Ru substituting for Al at the Σ3 (111)[1$\bar{1}$0] symmetric tilt grain boundary in RuAl with the CsCl structure, most stable site, one antisite atom per 0.62 nm² by DFT (r2SCAN) -> d$_{min}$(Ru-Ru) from the antisite atom 2.63 Å, Ru antisite to nearest Al separation 3.12 Å, Ru antisite Bader charge -0.04 e, Hirshfeld atomic magnetic moment of the Ru antisite atom 0.00 μ_B, Voronoi cell volume of the Ru antisite atom 15.7 Å3
Y-doped wurtzite Al$_{0.83}$Sc$_{0.17}$N with Y on 4.17% of cation sites, stress-free, one quasi-random Al38Sc8Y2N48 cell by r2SCAN+rVV10 -> static dielectric constant in the c-plane, strain-clamped 8.98, static dielectric constant parallel to c at constant strain, ε$_∥$^S 11.25
a-InGaO (In:Ga = 1:1), O atom (bonded to 2 In and 1 Ga at 1.86 to 2.14 Å), defect-free, quenched sample 1 by HSE06 on r2SCAN geometries (remark: such values missed their lab check; a learned potential made the glass) -> ¹⁷O quadrupolar coupling constant C_Q 4.96 MHz
gaseous SiMeBr3⁺, doublet, cation of: tribromo(methyl)silane by ωB97X-D3(BJ) -> zero-point energy E$_{ZP}$ 1.118 eV, lowest harmonic frequency 89 cm-1, largest harmonic wavenumber 3173 cm-1
amorphous InGaZnO$_4$ quenched at 270 K/ps, O atom (bonded to 2 In and 1 Ga; 2.52 Å from the defect) at an O vacancy holding one H (charge +1; as H on metal; the missing O was bonded to 2 In and 2 Ga; nearest metals Ga at 1.8 Å, In at 2.1 Å, Ga at 2.3 Å, In at 2.5 Å and In at 3.6 Å) by LAK on r2SCAN geometries (remark: such values missed their lab check; a learned potential made the glass) -> ¹⁷O quadrupolar coupling constant C_Q 5.07 MHz
bare Cu(111), surface Cu atom (bonded to 9 Cu, and to C of the adsorbate; 0.1 Å above the adsorbate-free surface's top heavy atom) beside intact adsorbed hexafluoroacetylacetone (enol), coverage 1.14 per nm² by r2SCAN on r2SCAN+rVV10 geometries -> ground-state Bader charge of Cu 0.10 e, final-state Bader charge of Cu, including the core-hole charge 0.59 e
gas-phase ion-pair formation e⁻ + SiCl2(NCMe) → SiCl(NCMe)⁺ + Cl⁻ + e⁻, NCMe: acetonitrile by B2GP-PLYP-D3(BJ)//ωB97X-D3(BJ) (remark: not checked against measurements) -> thermodynamic threshold (T = 0 K) 6.58 eV
gas-phase dissociation ZnMe2(OMe2) → ZnMe2 + Me2O by ωB97M-V//ωB97X-D3(BJ) (remark: not checked against measurements) -> bond cleavage energy at 0 K 0.25 eV
interstitial O$_2$ molecule in amorphous In-Ga-Zn oxide (In:Ga:Zn = 2:3:1), mean over sites beside voids, Fermi level at the conduction band minimum, against O2 gas by HISS (remark: a learned potential made the glass; not checked against measurements, and a related check on crystals missed; without dispersion) -> E$_f$ (q = 0) 1.00 eV, E$_f$ (q = -1) -0.09 eV, E$_f$ (q = -2) -1.20 eV
Ca$_2$Pd$_2$Cd (Immm), r2SCAN structure, axes a < b < c by r2SCAN + SOC + Boltzmann transport with a constant relaxation time (remark: the same calculation in r2SCAN missed its lab check on Hall coefficients for a constant mean free path) -> normal Hall coefficient at 295 K (low field along a, negative for n-type conduction) -1.30 ×10⁻¹⁰ m³/C, ordinary low-field Hall coefficient R$_H$ for B ∥ b at 295 K (negative for electrons) -1.08 ×10⁻¹⁰ m³/C, ordinary weak-field Hall coefficient at 295 K with the field along the c axis (negative for electron-like carriers) -1.67 ×10⁻¹⁰ m³/C, ordinary R$_H$ at 295 K (low-field limit, directional average, negative if electron-like) -1.35 ×10⁻¹⁰ m³/C
Zr–N bond cleavage in Zr(OH)$_3$-NH$_2$ (a cluster model of an oxidized zirconium nitride surface) by HF$_2$⁻ in aqueous solution, 3 further explicit waters, etchant at 1 mol/L, a path on which the metal first binds the new group by ωB97M-V/SMD//B3LYP-D4 (remark: this method missed its lab check; includes the metal's uptake of water; the metal may hold too few waters) -> relative electronic energy of the pre-reactive complex (separated reactants set to zero) -162.2 kJ mol⁻¹, ΔE$_{elec}$ of TS1 (Zr-F formation) vs. separated reactants -140.6 kJ mol⁻¹, E$_{el}$(INT1, bond intact, new non-water group on the metal) − E$_{el}$(separated reactants) -195.9 kJ mol⁻¹, electronic energy change from the separated reactants to the second transition state, in which a new Zr–F bond is formed -178.6 kJ mol⁻¹, second-intermediate electronic energy (bond not yet cleaved, incoming non-water group coordinated to the metal, zero at infinitely separated reactants) -225.2 kJ mol⁻¹, ΔE$_{el}$ of the Zr–N bond-breaking transition state TS3 vs. separated reactants -180.0 kJ mol⁻¹
m-ZrO$_2$ (space group P21/c) with substitutional La at 6.25% and Ga at 6.25% of cation sites plus charge-compensating vacancies at 3.12% of O sites, stress-free, one quasi-random Zr28La2Ga2O62 cell by DFT (PBEsol) -> mean static relative permittivity at constant strain 22.0, lowest eigenvalue of the clamped static dielectric tensor 18.8, intermediate principal static dielectric constant at constant strain 22.9, maximum principal value of the clamped static dielectric tensor (constant strain) 24.5
interstitial O atom in the subsurface layers of the Al/Sc-terminated Al$_3$Sc(111) slab, 1.1 O atoms/nm², most stable site up to 2.15 Å deep by rev-vdW-DF2 -> z(O) − z(top atoms of clean surface) -1.83 Å, distance from the oxygen atom to its nearest aluminum neighbor 1.85 Å, distance from the oxygen atom to its nearest scandium neighbor 2.10 Å, Bader charge of the oxygen atom -1.69 e
beta-Si3N4 (P63/m), interstitial O next to interstitial O, charge 0, on the N site with 3 Si at 1.73 to 1.74 Å, atom: N with 1 N at 1.25 Å and 1 Si at 1.72 Å, part of the defect by r2SCAN ΔSCF (remark: such values missed their lab check) -> initial-state contribution to the N 1s core-level shift relative to the average over N sites in the perfect crystal 2.07 eV
TiPdGe (P$\bar{6}$2m), r2SCAN structure by PBEsol + Boltzmann transport with a constant relaxation time (remark: the same calculation in r2SCAN missed its lab check on Hall coefficients for a constant mean free path; the mean Hall coefficient's sign depends on the scattering that is assumed) -> normal Hall coefficient at 295 K (low field along a, negative for n-type conduction) 12.5 ×10⁻¹⁰ m³/C, ordinary weak-field Hall coefficient at 295 K with the field along the c axis (negative for electron-like carriers) 17.3 ×10⁻¹⁰ m³/C, ordinary R$_H$ at 295 K (low-field limit, directional average, negative if electron-like) 14.1 ×10⁻¹⁰ m³/C
gaseous AlFBr2, name: dibromofluoroaluminium by r2SCAN-D4//ωB97X-D3(BJ) (remark: not checked against measurements) -> VEA 0.29 eV, adiabatic electron affinity (EA_a) 1.50 eV, vertical detachment energy of the anion 2.66 eV
($\bar{1}$11)-oriented monoclinic HfO$_2$ with a bare surface, band of the skeletal bend at N bonded to two C and two Hf (mixed with the rock of CH3 bonded to N; the higher in wavenumber of 2 such; one mode per cell) at the reacting site after the step SiMe3(NMe2) → SiMe3* + NMe2*, 1.3 nm² cell by DFT (PBEsol) (remark: not checked against measurements; the product may have lower forms; rough, from few k-points) -> in-plane IR intensity per cell (x + y) 0.1 km/mol
amorphous In2O3, In atom (with a share of the trapped electrons; neighbours O at 2.05, 2.10, 2.24 and 2.38 Å; nearest metal In at 2.89 Å; 2.71 Å from the defect) at interstitial H (charge -1; as a hydroxyl; nearest metals In at 2.7 Å, In at 2.7 Å, In at 2.8 Å, In at 3.0 Å and In at 3.1 Å) by HSE06 ΔSCF on r2SCAN geometries (remark: not checked against measurements; a learned potential made the glass; it may ionize in a larger cell; metals trap two of the electrons, and in HSE06 such forms are almost never as stable as charge +1; without the cell's charged background, about 0.2 eV higher per unit of positive charge) -> In 3d BE shift vs. mean In BE of the defect-free film -0.35 eV
single titanium atom substituted into the ruthenium lattice 3.0 Å beneath the (10$\bar{1}$0) face by r2SCAN+rVV10 on rescaled rev-vdW-DF2 geometries (remark: the same calculation in rev-vdW-DF2 missed its lab check on pure metals) -> E$_{sub}$ (Ti replacing Ru, solid Ti and Ru as references) -1.43 eV, E$_{seg}$ (vs. equivalent site 4.6 Å deep, negative when this site is preferred) -0.27 eV
gaseous VOCl, name: chlorooxovanadium by ωB97X-D3(BJ) -> Hirshfeld partial charge on vanadium 0.67 e, Hirshfeld partial charge on oxygen -0.37 e, Hirshfeld partial charge on chlorine -0.29 e, Hirshfeld spin on V 2.13, Hirshfeld spin on O -0.15, Hirshfeld spin on Cl 0.02
wurtzite AlN with Hf on 6.25% of the cation sites and compensating vacancies on 2.08% of the cation sites, stress-free, one quasi-random Al44Hf3N48 cell, lowest unconstrained path found for polarization reversal in 48 formula units by HSE06 on r2SCAN+rVV10 geometries (remark: not checked against measurements) -> switching barrier E$_b$ 77.0 meV per formula unit
NiSi (Pnma), V_Ni–F complex, F next to 2 Si by RPBE on rescaled r2SCAN geometries (remark: not checked against measurements) -> E$_b$ of interstitial F to the vacancy (no ZPE, E$_b$ > 0 for attraction) 1.74 eV, vacancy trap binding energy for the fluorine interstitial (attraction positive, r2SCAN ZPVE included) 1.75 eV
the Ru adatom on Ru/Si-terminated Pnma Ru2Si(010), ideal cut by RPBE + transition-state theory with r2SCAN vibrations (remark: the same calculation in r2SCAN missed its lab check on pure metals' adatoms; its lowest form is Ru on Si's site plus Si adatom; this ideal face wouldn't be stable in equilibrium) -> log10 of the defect diffusion coefficient along [100] in cm²/s at 300 °C -7.9, log₁₀ δD (surface mass transport, cm³/s, 100 °C, along [100], stoichiometric) -34.3, log₁₀ δD (surface mass transport, cm³/s, 300 °C, along [100], stoichiometric) -26.0, log₁₀ δD (surface mass transport, cm³/s, 400 °C, along [100], stoichiometric) -23.7
CoSi (P213), randomly placed C atoms on Si sites, 12.0 per 100 lattice sites, or 24% of the Si sites by DFT (PBEsol) (remark: many defects may have changed form on relaxing; not fully relaxed) -> density of states at the Fermi level 0.30 states/(eV atom)
Be–Ag pair (neutral atoms, isolated), lowest electronic state found, relative to the separate atoms by scalar-relativistic PBE0 (remark: not checked against measurements) -> interatomic potential at 1.5 Å 2.642 eV, interatomic potential at 1.6 Å 1.204 eV, interatomic potential at 1.8 Å -0.392 eV, interatomic potential at 2 Å -1.027 eV
an O vacancy near the interface of HfO2/SiO2 on Si(001), 2.6 Å into the amorphous SiO2 from interface 3, the second interface of SiO2 with HfO2, at a site bonded to 1 Hf + 1 Si, Fermi level at the VBM of Si, against O2 molecules by DFT (r2SCAN) (remark: one site in one model; not checked against measurements) -> E$_f$ (q = +2) 6.31 eV, E$_f$ (q = +1) 6.28 eV, E$_f$ (q = 0) 6.45 eV
a Si vacancy near the interface of pseudomorphic Si0.75Ge0.25 on Si(001), 3.4 Å into the Si0.75Ge0.25 from interface 1, at a site bonded to 4 Si by HISS (remark: one site in one model; a metastable level in HSE06; a nearby site is lower; a lower state of another sort isn't counted; the same calculation in HSE06 missed its lab check) -> trap energy E$_T$ − E$_V$ for the 0/-1 transition, with respect to the Si$_{0.75}$Ge$_{0.25}$ valence band 0.80 eV, trap energy E$_T$ − E$_V$ for the -1/-2 transition, with respect to the Si$_{0.75}$Ge$_{0.25}$ valence band 0.43 eV
corundum (Al$_2$O$_3$), complex formed by O-site F and an Al vacancy defect (FO–VAl), in its lowest form at each charge by hybrid DFT (HSE06) (remark: the supercell may bias an open shell's anisotropy; not checked against measurements) -> linear strain dependence of the formation energy under in-plane biaxial tension on (001), defect charge -1, Fermi level pinned at the valence band edge -145 meV/%, dE_f/dε for uniaxial stress ∥ [100] (ε > 0 in tension, q = -1, E$_F$ = E$_{VBM}$, min. over orientations) -56 meV/%, maximum strain derivative of the defect formation energy over orientations, uniaxial tension along [100], charge state -1, Fermi level at the VBM -46 meV/%
vacuum-separated HfO$_2$ (101) slab containing 6 cation planes and constructed from the tetragonal structure (space group P42/nmc), indexed on a 3.6 × 3.6 × 5.2 Å cell, bare, doped with 2 Y for Hf and 1 O vacancy per 45 Å² cell, dopants in the middle layers by one-shot HSE06 on r2SCAN+rVV10 orbitals and geometries (remark: not checked against measurements; the doped film is only metastable; the k-mesh can miss a band edge) -> ionisation potential referenced to the higher of the two faces' vacuum levels 7.91 eV, ionisation energy on the lower-vacuum-level side 7.49 eV, electron affinity (EA) at the higher-vacuum-level face 2.36 eV, electron affinity of the surface with the lower vacuum level 1.95 eV, computed energy gap (counting any surface states) 5.55 eV
As–Zr pair (neutral atoms, isolated), lowest electronic state found, head-on collision, by centre-of-mass energy by scalar-relativistic ωB97M-V (remark: not checked against measurements) -> classical turning point at 1 eV 1.845 Å, classical turning point at 3 eV 1.771 Å, classical turning point at 10 eV 1.613 Å, classical turning point at 30 eV 1.396 Å, classical turning point at 100 eV 1.112 Å, classical turning point at 300 eV 0.854 Å
Si(110) covered by a monolayer of hydrogen (one atom bound to each uppermost Si), reaction Si-H* + SiH3Me → Si-SiH2Me* + H2 (SiH3Me = methylsilane), 1.25 nm² cell by optB88-vdW//r2SCAN+rVV10 (remark: not checked against measurements) -> reaction energy to the adsorbed products, relative to the separated reactants -0.18 eV, reaction energy between isolated reactants and isolated products -0.11 eV, E$_{des}$ of the gaseous product 0.07 eV
amorphous oxide with a metal composition of In:Ga:Zn = 1:2:1, Zn atom (neighbours O at 1.96, 1.99, 2.04 and 2.11 Å; nearest metal Ga at 2.96 Å; 4.58 Å from the defect) at an O vacancy (charge +1; the missing O was bonded to 1 In and 2 Ga; nearest metals Ga at 1.8 Å, Ga at 2.3 Å, In at 3.3 Å, In at 3.3 Å and Ga at 3.5 Å) by DFT (r2SCAN) (remark: not checked against measurements; a learned potential made the glass; the isotropic part lacks core polarization; this form is never the stable one in HSE06) -> isotropic part of the ⁶⁷Zn hyperfine interaction 9.9 MHz, ⁶⁷Zn hyperfine principal value (smallest in magnitude) 9.6 MHz, intermediate-magnitude principal value of the ⁶⁷Zn hyperfine tensor 10.0 MHz, principal ⁶⁷Zn hyperfine coupling constant of largest magnitude 10.2 MHz